Calculated properties

monoclinic RbKTl2Br2Cl2 (P2/m) was studied in mBEEF, where its conduction-band effective mass equals 0.54 m_e.
Within r²SCAN+D3(BJ)-ATM, monoclinic Mg2S3O (P21) is found to have a conduction-band effective mass of 1.18 m_e.
BeZnTe2 (Pmn21) was studied in r²SCAN, where its conduction-band effective mass equals 0.39 m_e.
Cs2Li2TiTe4 (C222) was studied in LDA (remark: doubtful), where its conduction-band effective mass equals 1.68 m_e.
Within r²SCAN+D3(BJ)-ATM, monoclinic SnSiGe4N8 (Pm) is found to have a conduction-band effective mass of 0.27 m_e.
Within WC, Rb2SnF2Cl4 (C2/m) is found to have a conduction-band effective mass of 0.79 m_e.
tetragonal Cs2N3I (P4/mbm) was studied in GGA-PBEsol, where its conduction-band effective mass equals 0.63 m_e.
Within LAK, trigonal Cs2Mg2Si2O7 (P-31m) is found to have a conduction-band effective mass of 0.40 m_e.
monoclinic K2NaH2F (Cm) was studied in r²SCAN, where its conduction-band effective mass equals 0.62 m_e.
Within r²SCAN, trigonal SrCa2As2 (P-3m1) is found to have a conduction-band effective mass of 0.71 m_e.
tetragonal CaMgSe2 (P4/mmm) was studied in WC (remark: doubtful), where its conduction-band effective mass equals 0.28 m_e.
orthorhombic BaCaCdP2 (Cmc21) was studied in r²SCAN, where its conduction-band effective mass equals 0.38 m_e.
Within HSE12s, Y3Sc2Al2N7 (I4/mmm) is found to have a conduction-band effective mass of 0.27 m_e.
Within r²SCAN, orthorhombic Al5PAs3Sb (Imm2) (remark: doubtful) is found to have a conduction-band effective mass of 0.36 m_e.
tetragonal Zn3SnSe4 (I-42m) was studied in r²SCAN, where its conduction-band effective mass equals 0.35 m_e.
Within GGA-PBEsol, triclinic Zn4Sn3GeN8 (P1) is found to have a conduction-band effective mass of 0.07 m_e.
Within HLE16, monoclinic GaAlSb2 (C2/m) is found to have a conduction-band effective mass of 0.06 m_e.
monoclinic Cd6TeS5 (Cm) was studied in HSE06+D3(BJ), where its conduction-band effective mass equals 0.16 m_e.
monoclinic Mg2CdHgZnS5 (Cm) was studied in r²SCAN+D3(BJ)-ATM, where its conduction-band effective mass equals 0.22 m_e.
orthorhombic BiAsOS2 (Ima2) was studied in HSE06, where its conduction-band effective mass equals 0.29 m_e.
Within GLLB-SC, monoclinic CdHg2S2Se (C2) is found to have a conduction-band effective mass of 0.44 m_e.
Within mTASK, tetragonal YInN2 (I-42d) is found to have a conduction-band effective mass of 0.47 m_e.
cubic CsPd2H (Fd-3m) was studied in GGA-PBEsol, where its conduction-band effective mass equals 0.48 m_e.
Within r²SCAN, triclinic SrPtSe6 (P-1) (remark: doubtful) is found to have a conduction-band effective mass of 0.48 m_e.